Al$_{2}$V in Fddd, No. 70, Zn substitutional on Al (next to 8 Al and 4 V), sublattice concentration 1/32; DFT-PBEsol (remark: doubtful: it relaxed to a cell whose proportions differ from the given one's by over 8%); density of states within about 0.4 eV of the Fermi level: 0.674 states/eV per atom
Ni$_{5}$Pt$_{2}$Fe$_{2}$Mn in P4mm, No. 99; DFT (r2SCAN); density of states within about 0.4 eV of the Fermi level: 0.881 states/eV per atom; spin polarisation near the Fermi level: -53.29 %; largest spin moment on one atom: 3.637 μB
TlPdF3 in Pm-3m, neutral Tl vacancy, 40-atom cell; HISS; density of states within about 0.4 eV of the Fermi level: 0.210 states/eV per atom
Ga$_{6}$Nb$_{10}$C in P-31m, No. 162, Sn substitutional on Ga, sublattice concentration 1/12; r²SCAN+SOC; density of states within about 0.4 eV of the Fermi level: 0.486 states/eV per atom
Bi$_{2}$RuSc$_{6}$ in P-62m, No. 189, neutral Ru on the Bi site, 27-atom supercell; DFT-PBEsol; density of states within about 0.4 eV of the Fermi level: 1.003 states/eV per atom
NiPdGe in P4/nmm, No. 129, Fe substitutional on Ni, Fe doping level: 12.5%; hybrid DFT (HSE06); density of states within about 0.4 eV of the Fermi level: 0.210 states/eV per atom
Ga$_{3}$Zn$_{4}$Sr$_{2}$Ge in C222, No. 21, Al substitutional on Ga (4-fold site), sublattice concentration 1/9; DFT-PBEsol; density of states within about 0.4 eV of the Fermi level: 0.350 states/eV per atom
Sc3Ni4Ge2Si2 in Immm, neutral Ge-on-Si antisite, 33-atom cell; DFT (r2SCAN); density of states within about 0.4 eV of the Fermi level: 0.478 states/eV per atom
Ni3Au2Zn3 in P-4m2, Li substituting for Au (next to 4 Ni and 8 Zn), 25% Li; DFT-PBEsol (remark: doubtful: the k-mesh, or the interpolation on it, may be too coarse); density of states within about 0.4 eV of the Fermi level: 0.521 states/eV per atom
VTa$_{5}$C$_{3}$ in P3m1, No. 156; r²SCAN+SOC; density of states within about 0.4 eV of the Fermi level: 0.285 states/eV per atom
AlCr$_{3}$Hf$_{2}$ in R-3m, No. 166, Zn substitutional on Al, sublattice concentration 1/4; hybrid DFT (HSE06); density of states within about 0.4 eV of the Fermi level: 0.733 states/eV per atom
Sc4BiS3 in Pmmm; DFT (LDA); density of states within about 0.4 eV of the Fermi level: 0.548 states/eV per atom
Mo$_{3}$V$_{3}$Si$_{2}$ in R32, No. 155, Sb substitutional on Si, sublattice concentration 1/8; DFT-PBEsol; density of states within about 0.4 eV of the Fermi level: 0.497 states/eV per atom
Ru2O5 in C2/c, C substituting for O (site 3 of 3), 1 in 20; mBEEF; density of states within about 0.4 eV of the Fermi level: 0.578 states/eV per atom
Ir3Zn in I4/mmm, Cd substituting for Zn, 1 in 8; hybrid DFT (HSE06); density of states within about 0.4 eV of the Fermi level: 0.433 states/eV per atom
NiNbB in P-62m, No. 189, Co substitutional on Ni, sublattice concentration 1/9; r²SCAN+rVV10; density of states within about 0.4 eV of the Fermi level: 0.495 states/eV per atom; spin polarisation near the Fermi level: -3.20 %; net spin moment of the cell: 1.623 μB; largest spin moment on one atom: 1.332 μB